Calculated properties

Formula	Space group	Case	Functional	Remark	Result
wurtzite GaN with Sc on 8.33% of the cation sites	-	(0001) film at -2% biaxial strain, one quasi-random Ga44Sc4N48 cell	r2SCAN+rVV10	-	mean atomic charge of Ga from Bader analysis 1.67 e; mean atomic charge of Sc from Bader analysis 1.89 e; mean atomic charge of N from Bader analysis -1.69 e
free-standing (111) slab of nonpolar orthorhombic (Pbcn) ZrO₂ with 5 cation layers	-	indexed with a = 5.0 Å, b = 5.6 Å, c = 5.2 Å, coverage of 1 HF per 48 Å² on each surface	PBEsol on r2SCAN+rVV10 geometries	not checked against measurements	E(parent bulk) − E(monoclinic P21/c bulk) 159.5 meV per cation
a-InGaZnO₄ cooled at a rate of 270 × 10¹² K/s	-	In atom (bonded to 6 O; 3.66 Å from the defect) at interstitial H (charge -1; as H on metal; nearest metals Zn at 1.7 Å, In at 1.9 Å, Zn at 2.6 Å, Ga at 2.8 Å and Ga at 3.0 Å)	LAK on r2SCAN geometries	such values missed their lab check, which had only other elements; a learned potential made the glass; usually not the lowest form at this charge	¹¹⁵In quadrupole coupling C_Q (eQV_zz/h) 165 MHz
wurtzite-type AlN with magnesium substituted on 16.7% and hafnium on 16.7% of the cation sites	-	(0001) monodomain film, in-plane biaxial strain +1%, a single quasi-random Al₃₂Mg₈Hf₈N₄₈ configuration	DFT-LDA	the same calculation in r2SCAN+rVV10 missed its lab check	effective thin-film piezoelectric coefficient d33,f (substrate-clamped, along the surface normal) 15.88 pm/V
InMe3 adsorbed on diamond(100)-(2×1), with one H on each dimer atom	-	associative (non-dissociative) adsorption at 0.99 nm⁻²	r2SCAN+rVV10	not checked against measurements	adsorption energy, negative when adsorption is favourable -0.51 eV
an isolated pair of neutral Pd and Sn atoms	-	lowest electronic state found, head-on collision, by centre-of-mass energy	scalar-relativistic ωB97M-V	not checked against measurements	distance of closest approach r_0 at E = 1 eV 1.951 Å; distance of closest approach r_0 at E = 3 eV 1.864 Å; distance of closest approach r_0 at E = 10 eV 1.695 Å; distance of closest approach r_0 at E = 30 eV 1.485 Å; distance of closest approach r_0 at E = 100 eV 1.221 Å; distance of closest approach r_0 at E = 300 eV 0.966 Å
gaseous Sn(NEtMe)4⁻	-	doublet, anion of: tetrakis(ethylmethylamido)tin	ωB97X-D3(BJ)	-	shortest centre–ligand Sn–N bond distance 2.069 Å; longest Sn–N distance from the central atom to a ligand 2.179 Å; smallest angle subtended at tin by two bonded nitrogen atoms 90 degrees; ∠(N–Sn–N)_max 170 degrees
h-BN	P63/mmc	interstitial H next to interstitial H, at the measured lattice, charge 0, nearly C2h symmetry, local vibrational mode: the only one, mainly a stretch of H-H	hybrid DFT (HSE06)	-	ω_harm 4477 cm⁻¹
clean Cu(111) surface versus an a-SiO₂ surface with 4.1 OH groups per nm²	-	initial uptake of HfI4 after the inhibitor trimethoxy(propyl)silane (100 Pa; a layer with a one-molecule gap in each cell wherever it stays), p_precursor = 10 Pa	transition-state theory on optB88-vdW//r2SCAN+rVV10 (no better than guessing on published processes)	r2SCAN+rVV10 missed its lab check on sticking probabilities; first steps on ideal surfaces, not a film's selectivity; one patch of a glass that a learned potential made; the reference surface relaxed to a lower form; the slab has a lower form; this approach missed its lab check on selectivity; uptake on Cu(111) may be too high	log10 uptake rate on Cu(111) minus log10 uptake rate on SiO₂ at 150 °C 0.0; log10 uptake rate on Cu(111) minus log10 uptake rate on SiO₂ at 250 °C 0.0; log10 uptake rate on Cu(111) minus log10 uptake rate on SiO₂ at 350 °C -0.8
Hf-doped layered hexagonal GaN with charge-compensating cation vacancies (Hf on 12.5%, vacancies on 4.17% of cation sites), layers held flat	-	no applied stress, one SQS realization with cell contents Ga₄₀Hf₆N₄₈	r2SCAN+rVV10	-	mean atomic charge of Ga from Bader analysis 1.70 e; mean atomic charge of Hf from Bader analysis 2.38 e; mean atomic charge of N from Bader analysis -1.71 e
SiClCH₃* → CH₃* + SiCl* on the Si-terminated (101̄1) surface of hexagonal MoSi₂	-	-	optB88-vdW//rev-vdW-DF2	not checked against measurements	reaction energy relative to isolated adsorbed species, without coadsorbate interactions -0.04 eV
gas-phase dissociative ionization e⁻ + Al(EtCp)Me2 → AlMe2⁺ + EtCp + 2 e⁻	-	-	B2GP-PLYP-D3(BJ)//ωB97X-D3(BJ)	not checked against measurements	thermodynamic threshold (T = 0 K) 9.45 eV
O vacancy with 2 added H atoms near the amorphous HfO₂/amorphous InGa₃Zn₂O₈ interface	-	0.1 Å from interface 2 on the amorphous HfO₂ side	HISS	one site in one model; the glass itself may hold the carrier; the passivant doesn't stay bonded at the defect; includes a wider rearrangement of the stack; the same calculation in HSE06 missed its lab check	(+4/+2) charge transition level above the a-InGa₃Zn₂O₈ VBM 3.36 eV
strontium–lanthanum neutral-atom pair in isolation	-	most stable electronic state found, E = 0 for the dissociated atoms	scalar-relativistic LDA	not checked against measurements	interatomic potential at 0.35 Å 8236.1 eV; interatomic potential at 0.4 Å 5629.0 eV; interatomic potential at 0.45 Å 4021.4 eV; interatomic potential at 0.5 Å 2976.9 eV; interatomic potential at 0.6 Å 1715.6 eV; interatomic potential at 0.7 Å 1002.2 eV
third transition state in the aqueous cleavage of the Al-O bond of Al(OH)2(H2O)-OSi(OH)3 (a cluster model of a silicate of Al) by HF2⁻	-	3 further explicit waters, etchant at 1 mol/L, a path on which the metal first binds the new group; at this point: 3 H transfers	ωB97M-V/SMD//B3LYP-D4	-	Wiberg bond index of the Al–O bond to the leaving group 0.41; intrinsic atomic orbital partial charge on the central aluminum atom 1.50 e; partial charge on the leaving oxygen from intrinsic atomic orbital analysis -1.04 e
interstitial O atom in the subsurface layers of the Al/Rh-terminated RhAl(110) slab	-	oxygen overlayer of 10.6 atoms/nm² (8 per cell), most loosely bound atom at its most stable interstitial site within a depth of 2.15 Å, others left adsorbed	r2SCAN+rVV10 on rescaled rev-vdW-DF2 geometries	the same calculation in rev-vdW-DF2 missed its lab check on pure metals; the layer reconstructs the surface, and other reconstructions may be lower; a whole plane shifted sideways, so it may depend on the slab's size; metastable, as a structure with another adatom moved lies lower	energy with respect to surface-adsorbed O 1.70 eV
a-In-Ga-O (cation ratio In:Ga = 1:1)	-	In atom (with a share of the trapped electrons; neighbours O at 2.09, 2.11, 2.11 and 2.13 Å; nearest metal In at 2.83 Å; 2.08 Å from the defect) at an O vacancy holding one H (charge -1; as H on metal; the missing O was bonded to 2 In and 1 Ga; nearest metals In at 1.8 Å, In at 2.1 Å, Ga at 2.1 Å, In at 3.7 Å and Ga at 3.7 Å)	DFT (r2SCAN)	not checked against measurements; a learned potential made the glass; metals trap two of the electrons, and in HSE06 such forms are almost never as stable as charge +1; without the cell's charged background, about 0.2 eV higher per unit of positive charge; with the core hole its sign may differ	initial-state In 1s binding energy relative to the average for indium in the defect-free film 0.12 eV; In 1s BE shift (initial state only, same atom, defective minus pristine) 0.13 eV
SiClF on the Si-terminated C49-TiSi₂(021) surface (a < c < b)	-	-	r2SCAN+rVV10//rev-vdW-DF2	the same calculation in rev-vdW-DF2 missed its lab check	ΔE_form (ref. HF(g), SiH₄(g), HCl(g), H₂(g)) -2.88 eV
oxygen vacancy near the a-Al₂O₃/a-In₃GaZn₂O₈ interface	-	6.7 Å into the amorphous In3GaZn2O8 from interface 2, total charge 0, reaction: the O vacancy + H2 → 2 H on its cations	RPBE	one path at one site in one model; an end point may not be fully relaxed; more than one step, with one saddle converged; not checked against measurements	E_TS − E_FS 0.59 eV
Sn-substituted anatase TiO₂ (3 Sn on Ti sites per 8 formula units)	-	single SQS, zero stress, space group P2, ideal anatase axes with a ≤ b, single domain at 0 K and constant strain	r2SCAN+rVV10 with PBEsol's Born charges and ε∞	this method missed its lab check	b-axis large-signal dielectric constant κ for a ±1 MV/cm field swing 40.8; ΔP_b at 1 MV/cm (stiffer polarity) 3.49 μC/cm²; energy storage density at 1 MV/cm along b, in the stiffer direction 1.69 J/cm³; field-induced polarization at 1 MV/cm along b in the softer sense 3.56 μC/cm²; energy storage density at 1 MV/cm along b, in the softer direction 1.73 J/cm³
gaseous Rh(CO)	-	name: carbonylrhodium	CCSD(T)//ωB97X-D3(BJ)	not checked against measurements	vertical ionization energy 7.97 eV; ionization energy (adiabatic) 7.86 eV; EA_v 1.23 eV; adiabatic electron affinity (AEA) 1.46 eV; vertical electron detachment energy of the anion 1.64 eV
ruthenium–cadmium neutral-atom pair in isolation	-	most stable electronic state found, E = 0 for the dissociated atoms	scalar-relativistic ωB97M-V	not checked against measurements	interatomic potential at 0.35 Å 8356.7 eV; interatomic potential at 0.4 Å 5726.6 eV; interatomic potential at 0.45 Å 4094.8 eV; interatomic potential at 0.5 Å 3030.5 eV; interatomic potential at 0.6 Å 1733.5 eV; interatomic potential at 0.7 Å 1000.2 eV
RuCp2 adsorbed on Ru(0001) precovered with 3.8 NH per nm²	-	simulation cell of 1.59 nm² in the surface plane	rev-vdW-DF2	this method missed its lab check on clean surfaces; it binds differently on the clean surface	change in adsorbate binding energy from the clean surface (positive = weakened, negative = strengthened) 0.41 eV
α-quartz SiO₂	-	carbon-copper pair (C_O–Cuᵢ), charge 0, spin 1/2, about C1 symmetry, nucleus: Cu with 1 C at 1.82 Å and 1 O at 1.94 Å, part of the defect, 1.82 Å from the atom with the most spin	DD-PBE0 on HSE06 geometries	transition-metal guests' couplings missed their lab check; the orbital term is left out, and may be large	axial hyperfine parameter b of copper-63 (A∥ = a_iso + 2b) -44.6 MHz
gas-phase reaction Al(iPr)3 + NH3 → Al(iPr)2(NH2) + C3H8	-	-	ωB97M-V//PBE0-D3(BJ)	not checked against measurements	ΔH_rxn at 298 K -118.7 kJ mol⁻¹; free energy change ΔG for the reaction at 298 K, 1 bar -120 kJ mol⁻¹; free energy change ΔG for the reaction at 500 K, 1 bar -123 kJ mol⁻¹; free energy change ΔG for the reaction at 700 K, 1 bar -126 kJ mol⁻¹
α-Al₂O₃(0001) bearing 15.3 bridging OH groups per nm², after uptake of 1.5 HF per nm²	-	lateral cell area of 1.37 nm²	r2SCAN+rVV10	a rebuilt layer, which a real surface needn't reach	Bader charge state (average net charge) of newly added H attached to 1 O 0.58 e; mean H-O bond length for added H bonded to 1 O 0.959 Å
unsupported 6-cation-layer slab model of the brookite TiO₂ (001) surface	-	indexed with a = 9.2 Å, b = 5.4 Å, c = 5.1 Å, coverage of 5 H₂O per 50 Å² on each surface	r2SCAN+rVV10	not checked against measurements; some molecules are loosely bound and turn easily; sensitive to the arrangement of H	mean bond length of OH with 2 nearest-neighbour cations at the face of higher vacuum energy 2.06 Å; average Bader charge of OH bonded to 2 cations on the surface with the higher vacuum level -0.63 e; mean Bader charge of H2O bound to no cations (at the face with the higher vacuum level) 0.00 e; mean bond length of H₂O with 1 nearest-neighbour cation at the face of higher vacuum energy 2.23 Å; average Bader charge of H₂O bonded to 1 cation on the surface with the higher vacuum level 0.03 e
cubic Y2O3	Ia-3	vacancy of O next to a vacancy of O, in its lowest form at each charge	hybrid DFT (HSE06)	the supercell may bias an open shell's anisotropy; not checked against measurements	ΔE_form at ε_vol = -1.5% (hydrostatic), q = +1, E_F at VBM 18 meV; ΔE_form at ε_vol = +1.5% (hydrostatic), q = +1, E_F at VBM -30 meV; E_f(ε) − E_f(0) for charge state q = +1 with E_F at the VBM, biaxial strain ε = -2% in the (001) plane, most favorable orientation -6 meV; E_f(ε) − E_f(0) for charge state q = +1 with E_F at the VBM, biaxial strain ε = +2% in the (001) plane, most favorable orientation -45 meV; formation energy at -1% strain under [110] uniaxial stress relative to the unstrained crystal, charge state +1, energetically most favourable orientation, Fermi level at the valence band maximum -21 meV; formation energy at +1% strain under [110] uniaxial stress relative to the unstrained crystal, charge state +1, energetically most favourable orientation, Fermi level at the valence band maximum -14 meV
adsorbate-free Rh(111)	-	C atom (in CH3; bonded to 3 H, and to 2 Rh of the surface) of reacted SiMe3Cl (split into C2H6Si (on Rh), CH3 (on Rh) and Cl (on Rh)), surface coverage 1.01 nm⁻²	RPBE ΔSCF on r2SCAN+rVV10 geometries	not checked against measurements; other products may be lower	C 1s core-level shift relative to C bonded to 3 H and Si in gas-phase SiMe3Cl (adsorbate-free surface's work function added) -1.24 eV
hydroxylated β-Ga2O3(010), with 5.8 terminal OH and 5.8 bridging OH per nm², after replacing 5.8 OH per nm² by Cl	-	reaction OH(surface) + HCl(g) → Cl(surface) + H2O(g), 1.37 nm² cell	r2SCAN+rVV10	not checked against measurements	mean ΔE_rxn from zero up to this coverage -0.37 eV; coverage-averaged reaction energy, 2.9 nm⁻² → this coverage -0.16 eV
Cu2Al3	P-3m1	off-center Cl on Al's site, the 1a Al site	PBEsol + defect scattering theory	not checked against measurements	isotropic average of the dilute-limit defect resistivity per at.% 29.1 μΩ cm per at.%
cubic Al	Fm3̄m	stretched along [100] with all other stress components relaxed to a constant 4 GPa hydrostatic pressure, stress and strain in excess of their hydrostatic values	DFT (r2SCAN)	-	stiffness of the softest long-wavelength acoustic mode at a tensile strain of 17.5% 11.1 GPa